Simulation summary

cubic rocksalt (B1) GaN with lithium and zirconium substituting 8.33% and 16.7% of the cations, respectively, 0 GPa, Ga36Zr8Li4N48 quasirandom supercell, single configuration by PBEsol (remark: not checked against measurements) → a lattice parameter 4.314 Å
zb-GaN:Sr,Sn with Sr on 16.7% and Sn on 16.7% of cation sites, 0 GPa, Ga32Sr8Sn8N48 quasirandom supercell, single configuration by r2SCAN (remark: not checked against measurements) → a lattice parameter 4.741 Å
(Bi, Li) co-doped CaTiO3 perovskite (1 Bi and 1 Li on Ca sites per 8 f.u.), unstressed, most stable arrangement identified, Pm space group, pseudo-cubic notation with a ≤ b ≤ c by r2SCAN+rVV10 (remark: not checked against measurements) → unit cell parameter a 3.802 Å, b 3.804 Å, c-axis lattice constant 3.838 Å, unit-cell volume per formula unit (V/Z) 55.50 Å^3
Be-substituted rocksalt MgO (12 Be_Mg per 16-f.u. cell), lowest-energy configuration found, zero stress, space group C2/m, pseudocubic axes with a ≤ b ≤ c by r2SCAN+rVV10 (remark: not checked against measurements; the rock-salt cell is probably only metastable; the structure is a saddle, not a minimum) → unit cell parameter a 3.724 Å, b 3.724 Å, c-axis lattice constant 4.138 Å, unit-cell volume per formula unit (V/Z) 14.35 Å^3, max(abs(α − 90°), abs(β − 90°), abs(γ − 90°)) 0.5 deg
cubic zinc-blende ZnO with 33.3% of the cations substituted by Mn, 0 GPa, Zn32Mn16O48 quasirandom supercell, single configuration by r2SCAN+rVV10 (remark: not checked against measurements; an electronic state is unsure) → a lattice parameter 4.600 Å
layered hexagonal (held flat) GaN with Mg on 8.33% of the cation sites and Ti on 8.33% of the cation sites, clamped to the wurtzite phase's (0001) plane at 0% biaxial strain, one quasi-random Ga40Mg4Ti4N48 cell by LDA (remark: not checked against measurements) → a lattice parameter 3.179 Å, c-axis lattice parameter 4.859 Å
zb-Al0.75Sc0.25N:Mg,Hf with Mg on 4.17% and Hf on 4.17% of cation sites, 0 GPa, Al32Sc12Hf2Mg2N48 quasirandom supercell, single configuration by r2SCAN+rVV10 (remark: not checked against measurements) → a lattice parameter 4.527 Å
rutile TiO2 with 2 Sc for Ti and 1 Mo for Ti in 16 formula units, lowest arrangement found, stress-free, space group Cm, the ideal rutile cell's axes a ≤ b by PBEsol (remark: not checked against measurements; the rutile cell can't hold a distortion that may lower it; functionals give different space groups) → unit cell parameter a 4.625 Å, b 4.626 Å, c-axis lattice constant 2.973 Å, unit-cell volume per formula unit (V/Z) 31.81 Å^3, max(abs(α − 90°), abs(β − 90°), abs(γ − 90°)) 0.3 deg
rock salt ZnO with Li on 16.7% of the cation sites and Sc on 16.7% of the cation sites, stress-free, one quasi-random Zn32Li8Sc8O48 cell by r2SCAN+rVV10 (remark: not checked against measurements) → a lattice parameter 4.267 Å
ZrO2 (polar orthorhombic Pca2₁) doped with Al on 12.5% of the cation sublattice and charge-balanced by vacancies on 3.12% of O sites, (111) film, in-plane biaxial strain 0%, a single quasi-random Zr28Al4O62 configuration by LDA (remark: not checked against measurements; the polar phase is strongly distorted) → a lattice parameter 5.168 Å, lattice parameter b 4.967 Å, c-axis lattice parameter 5.022 Å
cubic rocksalt (B1) Al0.67Sc0.33N with magnesium and hafnium substituting 4.17% and 4.17% of the cations, respectively, 0 GPa, Al28Sc16Hf2Mg2N48 quasirandom supercell, single configuration by PBEsol (remark: not checked against measurements) → a lattice parameter 4.246 Å
layered hexagonal polymorph of AlN (kept unbuckled) containing 4.17% silicon in its cation sublattice and 4.17% carbon in its anion sublattice, 0 GPa, Al46Si2C2N46 quasirandom supercell, single configuration by LDA (remark: not checked against measurements) → a lattice parameter 3.272 Å, c-axis lattice parameter 4.121 Å
polar orthorhombic (Pca21) Hf0.5Zr0.5O2 with Y on 6.25% of the cation sites and P on 6.25% of the cation sites, stress-free, one quasi-random Hf14Zr14Y2P2O64 cell by r2SCAN (remark: not checked against measurements) → a lattice parameter 5.311 Å, lattice parameter b 5.064 Å, c-axis lattice parameter 5.104 Å
planar-constrained hexagonal h-GaN with 8.33% of the cations replaced by Ca and 8.33% by Zr, -2% biaxial strain relative to the wurtzite phase's (0001) plane, one Ga40Ca4Zr4N48 SQS cell by PBEsol (remark: not checked against measurements) → a lattice parameter 3.204 Å, c-axis lattice parameter 5.495 Å
rutile cell of 16 TiO2 formula units in which 2 Al and 1 Mo occupy Ti sites, lowest-energy arrangement found, fully relaxed cell, space group Fmm2, axes of the ideal rutile cell with a ≤ b by LDA (remark: not checked against measurements) → unit cell parameter a 4.541 Å, b 4.541 Å, c-axis lattice constant 2.906 Å, unit-cell volume per formula unit (V/Z) 29.96 Å^3, max(abs(α − 90°), abs(β − 90°), abs(γ − 90°)) 0.4 deg
layered hexagonal Al0.75Sc0.25N (held flat) where O fills 6.25% of the anion sites and compensating vacancies fill 2.08% of the cation sites, +1% biaxial strain relative to the wurtzite phase's (0001) plane, one Al35Sc12N45O3 SQS cell by PBEsol (remark: not checked against measurements) → a lattice parameter 3.260 Å, c-axis lattice parameter 4.402 Å
cubic zinc-blende ZnS with 25% of the cations substituted by Cd, 0 GPa, Zn36Cd12S48 quasirandom supercell, single configuration by PBEsol (remark: not checked against measurements) → a lattice parameter 5.470 Å
cubic zinc-blende ZnO with Zr substituted on 4.17% of the cation sites and 4.17% of the cation sites left vacant for charge compensation, 0 GPa, Zn44Zr2O48 quasirandom supercell, single configuration by LDA (remark: not checked against measurements) → a lattice parameter 4.487 Å
cubic rocksalt (B1) AlN with 25% dysprosium substitution on the cation sublattice, 0 GPa, Al36Dy12N48 quasirandom supercell, single configuration by r2SCAN+rVV10 (remark: not checked against measurements) → a lattice parameter 4.354 Å
anatase TiO2 with 1 In for Ti and 1 F for O in 16 formula units, lowest arrangement found, stress-free, space group Pmm2, the ideal anatase cell's axes a ≤ b by PBEsol (remark: not checked against measurements) → unit cell parameter a 3.780 Å, b 3.781 Å, c-axis lattice constant 9.733 Å, unit-cell volume per formula unit (V/Z) 34.78 Å^3
AlN in the sodium chloride structure with Mg occupying 18.8% of the cation positions and 6.25% of the N positions left vacant to balance the charge, 0 GPa, Al39Mg9N45 quasirandom supercell, single configuration by PBEsol (remark: not checked against measurements) → a lattice parameter 4.116 Å
perovskite BaTiO3 with 4 Ba replaced by Bi and 4 Ti by Sc in a supercell of 8 formula units, single quasirandom supercell relaxed to zero stress, Cc, pseudocubic axes ordered a ≤ b ≤ c by LDA (remark: not checked against measurements) → unit cell parameter a 3.958 Å, b 3.958 Å, c-axis lattice constant 4.132 Å, unit-cell volume per formula unit (V/Z) 64.72 Å^3, mean metal–anion–metal bridging angle between octahedra 163.3 deg, max(abs(α − 90°), abs(β − 90°), abs(γ − 90°)) 0.4 deg
zinc blende AlN with Zn on 16.7% of the cation sites and Ge on 16.7% of the cation sites, stress-free, one quasi-random Al32Zn8Ge8N48 cell by PBEsol (remark: not checked against measurements) → a lattice parameter 4.417 Å
planar-constrained hexagonal h-AlN with 12.5% of the cations replaced by In and 12.5% by Y, 0 GPa, Al36In6Y6N48 quasirandom supercell, single configuration by r2SCAN+rVV10 (remark: not checked against measurements) → a lattice parameter 3.429 Å, c-axis lattice parameter 4.410 Å